Relaxed structures from a DFT study of interstitial Ni at the Si core of the Frank partial of vacancy type in SiC (P63mc)

They can include metastable forms and reference structures, such as a clean host or a free molecule. Learned potentials proposed many of the starting structures, and made any amorphous part.

The defect in the dipole's cell (C360NiSi360, charge -1, net moment 1 μB), relaxed in r2SCAN:
721
Lattice="15.9459 -19.0004 0.0069 16.0182 19.0004 0.1043 0 0 12.3107" pbc="T T T"
Si 19.474 -8.433 0.048
C 14.198 -6.483 0.049
C 21.252 -8.998 0.052
Si 24.797 -8.047 0.066
C 19.483 -6.546 0.069
Si 15.984 -5.926 0.066
Si 21.238 -5.863 0.073
C 16.033 -4.057 0.099
C 21.256 -3.999 0.091
C 10.71 -3.705 0.066
Si 17.798 -3.435 0.103
Si 12.55 -3.334 0.1
C 17.874 -1.564 0.136
Si 16.135 -0.934 0.15
Si 21.361 -0.904 0.136
C 8.986 2.861 0.118
C 19.49 3.422 0.139
Si 21.25 3.986 0.129
Si 16.033 4.052 0.143
C 10.687 5.598 0.114
Si 7.115 5.742 0.066
C 16.01 5.926 0.117
C 21.275 5.852 0.099
Si 12.457 6.367 0.116
Si 17.773 6.566 0.109
C 7.125 7.648 0.064
C 12.467 8.244 0.095
C 17.77 8.459 0.088
Si 10.658 8.671 0.086
Si 15.994 9.07 0.089
C 10.661 10.55 0.065
C 12.691 -1.51 0.18
Si 10.98 -0.871 0.231
C 16.121 0.929 0.176
C 21.262 0.921 0.246
Si 14.388 1.548 0.197
Si 19.535 1.549 0.189
C 14.293 3.407 0.156
Si 10.732 3.74 0.151
C 11.041 0.917 0.289
Si 9.221 1.021 0.396
Si 6.351 0.23 1.224
C 4.49 -0.357 1.349
C 7.998 -3.315 1.407
C 2.628 -2.904 1.449
Si 4.455 -2.306 1.421
Si 0.78 0.322 1.435
C 25.26 0.496 1.416
C 16.78 -16.751 1.476
C 18.616 -14.199 1.522
C 13.235 -14.017 1.507
Si 15.032 -13.478 1.518
Si 20.403 -13.519 1.549
C 15.044 -11.56 1.545
C 9.729 -11.084 1.521
Si 13.287 -10.812 1.539
C 7.945 -8.381 1.503
Si 11.515 -8.14 1.54
C 6.165 -5.672 1.478
Si 7.97 -5.221 1.463
Si 27.189 0.621 1.499
C 6.346 2.284 1.48
Si 2.659 2.877 1.473
C 20.4 -11.589 1.575
Si 18.607 -10.994 1.563
C 18.599 -9.094 1.581
C 13.267 -8.921 1.556
C 23.922 -8.759 1.601
Si 16.831 -8.453 1.577
Si 22.118 -8.307 1.596
C 16.846 -6.564 1.602
C 22.119 -6.439 1.609
C 11.521 -6.259 1.557
Si 18.612 -5.934 1.611
Si 13.341 -5.828 1.59
Si 23.867 -5.71 1.605
C 18.648 -4.063 1.636
C 13.399 -3.979 1.634
C 23.847 -3.886 1.605
Si 15.185 -3.416 1.644
Si 20.4 -3.401 1.636
Si 9.817 -3.01 1.608
Si 25.512 -2.986 1.596
C 29.144 -2.999 1.558
Si 24.231 -1.076 1.571
C 30.887 -0.31 1.556
C 27.356 2.59 1.555
Si 29.184 3.047 1.584
Si 8.035 3.304 1.631
Si 23.876 3.806 1.58
C 8.026 5.213 1.618
C 23.931 5.657 1.594
Si 25.751 6.018 1.606
Si 9.775 6.09 1.645
Si 20.417 6.505 1.637
C 9.795 7.972 1.628
Si 7.98 8.366 1.605
C 15.125 8.414 1.632
C 20.418 8.391 1.62
Si 23.992 8.728 1.611
Si 13.331 8.928 1.63
Si 18.657 9.073 1.623
C 13.323 10.824 1.608
C 18.643 10.973 1.607
Si 11.513 11.276 1.6
Si 22.202 11.417 1.603
Si 16.86 11.626 1.605
C 11.499 13.183 1.591
C 16.843 13.549 1.587
Si 13.231 14.04 1.575
Si 18.639 14.171 1.579
Si 14.98 16.746 1.566
C 15.278 -1.553 1.688
C 20.49 -1.543 1.667
Si 13.551 -0.915 1.716
Si 18.733 -0.934 1.678
C 13.565 0.925 1.747
C 18.685 0.928 1.721
Si 16.955 1.56 1.713
C 11.678 3.318 1.702
C 16.894 3.437 1.684
C 22.091 3.364 1.67
Si 13.41 3.985 1.69
Si 18.643 4.052 1.676
C 13.371 5.835 1.659
C 18.641 5.93 1.65
Si 15.127 6.529 1.653
C 9.949 -1.179 1.8
Si 11.827 1.504 1.802
Si 22.173 1.508 1.819
C 8.763 -0.07 2.043
C 7.281 -0.56 2.61
Si 7.179 -2.509 2.901
Si 3.561 0.304 2.922
Si 24.447 1.295 2.913
C 14.046 -16.667 3.015
Si 15.869 -16.088 3.02
Si 8.847 -7.845 3.042
C 8.833 -5.945 3.02
Si 5.312 -4.947 3.01
C 5.345 -3.003 2.97
C 1.716 -0.326 2.962
C 3.583 2.237 3.003
Si 5.4 2.906 3.028
C 15.916 -14.161 3.052
Si 17.712 -13.552 3.065
Si 12.381 -13.281 3.05
C 17.719 -11.632 3.095
C 12.385 -11.368 3.074
Si 15.944 -10.963 3.089
Si 21.263 -10.887 3.122
Si 10.636 -10.56 3.064
C 15.937 -9.068 3.109
C 21.252 -8.999 3.13
C 10.601 -8.668 3.073
Si 14.18 -8.359 3.102
Si 19.474 -8.433 3.126
Si 24.791 -8.061 3.144
C 14.198 -6.482 3.127
C 19.482 -6.546 3.147
C 24.787 -6.2 3.143
Si 15.984 -5.926 3.144
Si 10.662 -5.568 3.095
Si 26.505 -5.344 3.143
C 10.71 -3.705 3.143
C 26.469 -3.477 3.141
Si 22.992 -3.309 3.143
Si 28.204 -2.603 3.12
C 23.146 -1.417 3.124
C 28.062 0.014 3.066
Si 29.939 0.377 3.09
C 24.699 3.118 3.104
Si 26.536 3.357 3.12
C 5.381 4.869 3.081
C 26.6 5.275 3.145
Si 7.115 5.742 3.144
Si 23.074 6.332 3.144
C 7.125 7.648 3.143
C 23.076 8.209 3.149
C 10.661 10.548 3.146
C 21.304 10.848 3.144
C 15.978 10.97 3.149
Si 14.178 11.532 3.146
Si 19.539 11.584 3.142
C 14.153 13.467 3.13
C 19.529 13.505 3.123
Si 15.931 14.178 3.124
C 15.909 16.108 3.105
Si 17.728 16.749 3.091
Si 21.237 -5.864 3.151
C 16.033 -4.057 3.177
C 21.254 -4 3.168
Si 17.798 -3.435 3.181
Si 12.55 -3.334 3.178
C 17.873 -1.564 3.214
Ni 26.573 -1.292 3.162
Si 16.135 -0.934 3.228
Si 21.351 -0.903 3.211
C 8.986 2.861 3.196
C 14.292 3.407 3.234
C 19.489 3.422 3.218
Si 10.732 3.74 3.229
Si 21.251 3.985 3.207
Si 16.033 4.052 3.221
C 10.687 5.598 3.192
C 16.011 5.925 3.195
C 21.276 5.851 3.178
Si 12.458 6.366 3.194
Si 17.773 6.566 3.187
C 12.468 8.243 3.174
C 17.77 8.459 3.166
Si 10.659 8.669 3.165
Si 21.321 8.956 3.156
Si 15.995 9.068 3.167
C 12.691 -1.51 3.258
Si 10.98 -0.871 3.309
C 16.12 0.93 3.255
C 21.252 0.921 3.323
Si 14.387 1.548 3.275
Si 19.53 1.55 3.267
C 11.041 0.917 3.367
Si 9.221 1.021 3.474
Si 6.351 0.23 4.302
C 4.49 -0.357 4.426
Si 7.97 -5.221 4.541
C 7.998 -3.315 4.484
C 2.628 -2.904 4.528
Si 4.455 -2.306 4.499
Si 0.78 0.322 4.51
C 25.266 0.477 4.481
C 16.78 -16.751 4.552
C 18.616 -14.199 4.6
C 13.235 -14.017 4.586
Si 15.032 -13.478 4.595
Si 20.404 -13.519 4.627
C 15.044 -11.56 4.623
C 9.729 -11.085 4.6
Si 18.607 -10.994 4.641
Si 13.287 -10.813 4.617
C 13.267 -8.921 4.634
C 7.945 -8.381 4.581
Si 11.515 -8.14 4.618
C 11.521 -6.259 4.634
C 6.165 -5.672 4.556
Si 24.222 -1.086 4.63
C 30.887 -0.31 4.627
Si 27.204 0.625 4.618
C 6.346 2.284 4.558
Si 2.659 2.877 4.55
Si 14.98 16.745 4.643
C 20.4 -11.589 4.653
C 18.599 -9.095 4.659
C 23.922 -8.759 4.683
Si 16.831 -8.453 4.655
Si 22.117 -8.308 4.675
C 16.846 -6.564 4.68
C 22.117 -6.44 4.689
Si 18.612 -5.934 4.689
Si 13.341 -5.828 4.668
Si 23.864 -5.713 4.683
C 18.648 -4.063 4.714
C 13.399 -3.98 4.712
C 23.841 -3.891 4.682
Si 15.185 -3.416 4.722
Si 20.399 -3.401 4.714
Si 9.817 -3.01 4.686
Si 25.504 -2.99 4.689
C 29.146 -3.004 4.681
C 20.489 -1.543 4.747
C 27.356 2.588 4.673
Si 29.186 3.047 4.663
Si 8.035 3.304 4.709
C 22.093 3.359 4.748
Si 23.878 3.802 4.663
C 8.026 5.213 4.696
C 23.931 5.655 4.675
C 13.371 5.835 4.737
C 18.641 5.93 4.728
Si 25.751 6.017 4.688
Si 9.775 6.09 4.723
Si 15.127 6.529 4.731
Si 20.417 6.505 4.716
C 9.795 7.972 4.707
Si 7.98 8.366 4.686
C 15.125 8.414 4.71
C 20.418 8.39 4.698
Si 23.993 8.728 4.69
Si 13.331 8.928 4.709
Si 18.657 9.073 4.701
C 13.323 10.824 4.69
C 18.643 10.973 4.685
Si 11.513 11.275 4.689
Si 22.202 11.417 4.681
Si 16.86 11.626 4.684
C 11.5 13.181 4.679
C 16.843 13.549 4.667
Si 13.232 14.039 4.681
Si 18.639 14.171 4.658
C 15.278 -1.553 4.766
Si 13.551 -0.915 4.794
Si 18.732 -0.934 4.757
C 13.565 0.925 4.825
C 18.684 0.928 4.8
Si 16.954 1.56 4.792
C 11.678 3.318 4.779
C 16.894 3.437 4.762
Si 13.41 3.985 4.768
Si 18.643 4.052 4.754
C 9.949 -1.179 4.878
Si 11.827 1.504 4.88
Si 22.176 1.502 4.889
C 8.763 -0.07 5.121
C 7.281 -0.559 5.687
C 5.345 -3.002 6.048
Si 7.179 -2.509 5.978
C 1.717 -0.325 6.038
Si 3.561 0.305 5.999
Si 24.463 1.274 6.005
C 14.041 -16.683 6.091
Si 15.869 -16.095 6.097
C 15.913 -14.167 6.129
Si 17.711 -13.554 6.143
Si 12.38 -13.285 6.13
Si 10.636 -10.561 6.142
Si 8.847 -7.845 6.12
C 8.833 -5.945 6.097
Si 5.313 -4.947 6.087
C 28.079 -0.25 6.146
C 3.584 2.237 6.08
Si 5.4 2.906 6.106
C 17.717 -11.634 6.173
C 12.385 -11.37 6.152
Si 15.943 -10.964 6.167
Si 21.263 -10.887 6.201
C 15.937 -9.069 6.187
C 21.252 -8.999 6.209
C 10.601 -8.668 6.151
Si 14.18 -8.36 6.18
Si 19.474 -8.433 6.204
Si 24.797 -8.047 6.222
C 14.198 -6.483 6.205
C 19.482 -6.546 6.225
C 24.8 -6.177 6.22
Si 15.984 -5.926 6.222
Si 21.237 -5.864 6.23
Si 10.662 -5.568 6.173
Si 26.524 -5.28 6.22
C 21.254 -3.999 6.247
C 10.71 -3.705 6.221
C 26.498 -3.352 6.217
Si 22.992 -3.312 6.221
Si 28.158 -2.333 6.177
C 23.158 -1.42 6.202
Si 29.96 0.359 6.168
C 24.701 3.105 6.185
Si 26.537 3.355 6.21
C 5.381 4.869 6.159
C 26.599 5.273 6.229
Si 7.115 5.742 6.223
Si 23.074 6.331 6.222
C 7.125 7.648 6.222
C 23.076 8.209 6.227
C 17.77 8.459 6.244
Si 10.658 8.671 6.244
Si 21.321 8.956 6.234
Si 15.994 9.069 6.245
C 10.662 10.55 6.227
C 21.304 10.848 6.222
C 15.978 10.971 6.227
Si 14.179 11.534 6.229
Si 19.539 11.585 6.22
C 14.157 13.467 6.219
C 19.529 13.506 6.201
Si 15.931 14.181 6.204
C 15.908 16.112 6.185
Si 17.728 16.75 6.17
C 16.033 -4.057 6.255
Si 17.798 -3.435 6.259
Si 12.55 -3.334 6.255
C 17.873 -1.564 6.293
C 12.691 -1.51 6.336
Si 16.135 -0.934 6.306
Si 21.357 -0.905 6.289
C 16.12 0.929 6.333
Si 19.534 1.548 6.343
C 8.986 2.861 6.274
C 14.292 3.407 6.311
C 19.49 3.421 6.295
Si 10.732 3.74 6.307
Si 21.251 3.983 6.285
Si 16.033 4.052 6.299
C 10.687 5.598 6.27
C 16.01 5.926 6.273
C 21.276 5.85 6.256
Si 12.457 6.367 6.272
Si 17.772 6.566 6.264
C 12.467 8.244 6.252
Si 10.98 -0.871 6.387
C 11.041 0.917 6.445
C 21.259 0.919 6.398
Si 14.388 1.548 6.353
Si 9.221 1.021 6.551
Si 6.351 0.231 7.379
C 4.49 -0.357 7.504
C 16.781 -16.751 7.63
C 6.165 -5.672 7.633
Si 7.97 -5.221 7.618
C 7.998 -3.315 7.562
C 2.629 -2.903 7.606
Si 4.456 -2.306 7.577
Si 0.786 0.324 7.589
C 25.282 0.465 7.574
C 6.346 2.284 7.636
Si 2.66 2.878 7.628
C 18.616 -14.199 7.678
C 13.233 -14.028 7.663
Si 15.03 -13.483 7.673
Si 20.403 -13.519 7.705
C 15.042 -11.563 7.7
C 20.4 -11.589 7.731
C 9.729 -11.086 7.678
Si 18.607 -10.995 7.719
Si 13.286 -10.815 7.695
C 18.599 -9.095 7.737
C 13.267 -8.922 7.711
Si 16.831 -8.453 7.733
C 7.945 -8.381 7.658
Si 11.515 -8.14 7.695
C 11.521 -6.259 7.712
Si 13.341 -5.828 7.746
C 29.11 -2.935 7.73
Si 24.234 -1.088 7.715
C 30.897 -0.305 7.708
Si 27.193 0.535 7.673
C 27.367 2.534 7.732
Si 29.185 3.032 7.74
Si 23.877 3.799 7.74
C 16.844 13.551 7.745
Si 13.218 14.084 7.744
Si 18.639 14.172 7.736
Si 14.971 16.756 7.719
C 23.924 -8.753 7.759
Si 22.118 -8.307 7.752
C 16.846 -6.565 7.757
C 22.119 -6.439 7.765
Si 18.612 -5.934 7.767
Si 23.867 -5.711 7.76
C 18.649 -4.063 7.793
C 13.399 -3.979 7.79
C 23.846 -3.892 7.758
Si 15.185 -3.416 7.799
Si 20.4 -3.401 7.793
Si 9.817 -3.01 7.763
Si 25.498 -2.972 7.755
C 15.278 -1.553 7.844
C 20.493 -1.543 7.825
Si 18.735 -0.934 7.834
Si 8.035 3.304 7.787
C 16.894 3.437 7.84
C 22.093 3.36 7.826
Si 13.41 3.985 7.846
Si 18.643 4.052 7.831
C 8.027 5.213 7.774
C 23.931 5.653 7.752
C 13.371 5.835 7.815
C 18.64 5.93 7.806
Si 25.751 6.015 7.767
Si 9.775 6.09 7.801
Si 15.126 6.53 7.809
Si 20.416 6.505 7.793
C 9.795 7.973 7.785
Si 7.98 8.37 7.763
C 15.123 8.416 7.788
C 20.417 8.391 7.776
Si 23.992 8.728 7.767
Si 13.329 8.932 7.787
Si 18.656 9.074 7.779
C 13.319 10.829 7.768
C 18.643 10.974 7.763
Si 11.511 11.291 7.762
Si 22.202 11.417 7.758
Si 16.86 11.628 7.762
C 11.498 13.205 7.753
Si 13.551 -0.915 7.872
C 13.565 0.925 7.903
C 18.687 0.928 7.877
Si 16.956 1.56 7.869
C 11.678 3.318 7.857
C 9.949 -1.179 7.955
Si 11.827 1.504 7.958
Si 22.182 1.503 7.966
C 8.763 -0.07 8.199
C 7.281 -0.559 8.765
C 5.346 -3.002 9.126
Si 7.18 -2.509 9.056
C 1.718 -0.324 9.117
Si 3.562 0.305 9.077
Si 24.473 1.272 9.071
C 14.041 -16.687 9.171
Si 15.869 -16.096 9.176
C 15.913 -14.169 9.207
Si 17.71 -13.555 9.221
Si 12.38 -13.29 9.206
C 12.384 -11.374 9.229
Si 15.942 -10.965 9.244
Si 10.636 -10.559 9.219
C 10.602 -8.668 9.228
Si 8.847 -7.844 9.197
C 8.833 -5.945 9.175
Si 5.313 -4.947 9.165
C 28.071 -0.267 9.228
Si 29.96 0.356 9.247
C 3.584 2.237 9.158
Si 5.4 2.907 9.183
C 5.381 4.87 9.236
Si 17.726 16.75 9.246
C 17.717 -11.635 9.25
Si 21.263 -10.886 9.278
C 15.937 -9.069 9.265
C 21.252 -8.998 9.286
Si 14.18 -8.36 9.257
Si 19.474 -8.433 9.282
Si 24.798 -8.044 9.299
C 14.198 -6.483 9.282
C 19.483 -6.546 9.303
C 24.801 -6.174 9.298
Si 15.984 -5.926 9.299
Si 21.238 -5.863 9.307
Si 10.662 -5.568 9.25
Si 26.522 -5.268 9.296
C 16.033 -4.057 9.333
C 21.257 -3.999 9.324
C 10.71 -3.705 9.299
Si 17.798 -3.435 9.337
Si 12.55 -3.334 9.333
Si 22.996 -3.312 9.298
C 26.496 -3.34 9.292
Si 28.161 -2.33 9.27
C 23.162 -1.42 9.28
C 24.702 3.103 9.26
Si 26.541 3.331 9.277
C 26.601 5.26 9.3
C 10.687 5.598 9.348
Si 7.115 5.743 9.3
C 21.275 5.851 9.333
Si 23.073 6.332 9.298
Si 12.457 6.367 9.349
Si 17.772 6.567 9.342
C 7.125 7.65 9.299
C 12.466 8.244 9.329
C 23.075 8.21 9.304
C 17.768 8.461 9.321
Si 10.658 8.674 9.32
Si 21.321 8.956 9.311
Si 15.992 9.073 9.323
C 10.662 10.555 9.302
C 21.304 10.848 9.299
C 15.974 10.976 9.304
Si 14.174 11.546 9.301
Si 19.539 11.585 9.298
C 14.148 13.489 9.285
C 19.53 13.506 9.278
Si 15.928 14.186 9.28
C 15.903 16.115 9.261
C 17.875 -1.564 9.37
C 12.691 -1.51 9.413
Si 16.136 -0.934 9.383
Si 21.362 -0.905 9.367
C 16.121 0.929 9.41
Si 14.388 1.548 9.431
Si 19.537 1.548 9.421
C 8.986 2.861 9.352
C 14.293 3.407 9.389
C 19.49 3.421 9.372
Si 10.732 3.74 9.384
Si 21.25 3.984 9.361
Si 16.033 4.053 9.376
C 16.01 5.926 9.35
Si 10.98 -0.871 9.464
C 11.041 0.917 9.522
C 21.264 0.92 9.477
Si 9.221 1.021 9.629
Si 6.351 0.231 10.457
C 7.998 -3.315 10.64
C 4.49 -0.357 10.582
C 16.781 -16.751 10.709
C 13.233 -14.028 10.74
C 7.945 -8.38 10.736
C 6.165 -5.672 10.711
Si 7.97 -5.221 10.696
C 2.629 -2.903 10.682
Si 4.456 -2.306 10.654
Si 0.785 0.324 10.668
C 25.277 0.468 10.652
C 6.346 2.284 10.713
Si 2.66 2.877 10.706
C 18.616 -14.2 10.755
Si 15.03 -13.483 10.751
Si 20.403 -13.519 10.782
C 15.042 -11.563 10.778
C 20.4 -11.589 10.808
C 9.729 -11.084 10.753
Si 18.607 -10.995 10.796
Si 13.286 -10.814 10.771
C 18.599 -9.095 10.814
C 13.267 -8.922 10.788
C 23.924 -8.752 10.836
Si 16.831 -8.453 10.81
Si 22.118 -8.306 10.829
Si 11.515 -8.14 10.773
C 16.846 -6.564 10.835
C 22.119 -6.439 10.843
C 11.521 -6.259 10.79
Si 18.613 -5.934 10.844
Si 13.341 -5.828 10.823
Si 23.867 -5.71 10.838
C 23.847 -3.891 10.838
Si 9.817 -3.01 10.841
Si 25.499 -2.971 10.834
C 29.11 -2.934 10.818
Si 24.235 -1.086 10.795
C 30.895 -0.305 10.787
Si 27.189 0.534 10.752
C 27.367 2.534 10.808
Si 29.184 3.032 10.819
Si 23.876 3.804 10.813
C 23.931 5.656 10.827
Si 25.751 6.017 10.838
Si 7.98 8.37 10.839
Si 23.992 8.729 10.843
C 13.319 10.829 10.841
C 18.643 10.974 10.84
Si 11.511 11.291 10.837
Si 22.202 11.417 10.836
Si 16.86 11.628 10.838
C 11.498 13.206 10.827
C 16.844 13.551 10.82
Si 13.218 14.084 10.822
Si 18.639 14.172 10.812
Si 14.971 16.756 10.799
C 18.649 -4.062 10.87
C 13.399 -3.979 10.867
Si 15.185 -3.416 10.877
Si 20.402 -3.4 10.869
C 15.278 -1.553 10.921
C 20.495 -1.542 10.902
Si 13.551 -0.915 10.949
Si 18.736 -0.934 10.912
Si 16.957 1.56 10.946
Si 8.035 3.304 10.864
C 11.678 3.318 10.935
C 16.894 3.437 10.917
C 22.091 3.363 10.903
Si 13.41 3.985 10.923
Si 18.643 4.052 10.909
C 8.027 5.213 10.851
C 13.371 5.835 10.892
C 18.64 5.93 10.883
Si 9.775 6.09 10.878
Si 15.126 6.53 10.886
Si 20.416 6.506 10.87
C 9.795 7.973 10.861
C 15.123 8.416 10.865
C 20.417 8.391 10.853
Si 13.329 8.932 10.863
Si 18.656 9.074 10.856
C 9.949 -1.179 11.033
C 13.565 0.925 10.98
C 18.689 0.928 10.954
Si 11.827 1.504 11.035
Si 22.179 1.507 11.047
C 8.763 -0.07 11.276
C 7.281 -0.56 11.843
Si 7.179 -2.509 12.134
Si 24.461 1.287 12.138
C 14.04 -16.684 12.25
Si 5.313 -4.947 12.242
C 5.345 -3.002 12.203
C 1.717 -0.325 12.195
Si 3.561 0.305 12.155
C 3.584 2.237 12.236
Si 15.868 -16.095 12.255
C 15.913 -14.167 12.285
Si 17.71 -13.554 12.298
Si 12.38 -13.283 12.282
C 17.717 -11.634 12.328
C 12.385 -11.369 12.306
Si 15.943 -10.964 12.322
Si 10.636 -10.56 12.295
C 15.937 -9.068 12.342
C 10.601 -8.668 12.305
Si 14.179 -8.36 12.334
Si 8.847 -7.844 12.275
C 8.833 -5.945 12.253
Si 10.662 -5.568 12.328
C 28.07 -0.255 12.312
Si 29.956 0.358 12.328
Si 5.4 2.906 12.261
C 24.7 3.114 12.332
Si 26.536 3.359 12.344
C 5.381 4.869 12.314
C 15.907 16.112 12.337
Si 17.727 16.749 12.323
Si 21.263 -10.887 12.355
C 24.8 -6.176 12.376
Si 26.524 -5.278 12.374
Si 22.995 -3.31 12.376
C 26.498 -3.349 12.369
Si 28.157 -2.33 12.364
C 23.165 -1.418 12.362
C 26.599 5.277 12.37
Si 23.074 6.333 12.375
C 23.076 8.21 12.381
Si 21.321 8.956 12.388
C 21.304 10.848 12.377
C 15.978 10.971 12.381
Si 14.179 11.535 12.373
Si 19.539 11.585 12.375
C 14.156 13.468 12.352
C 19.529 13.506 12.355
Si 15.931 14.181 12.355
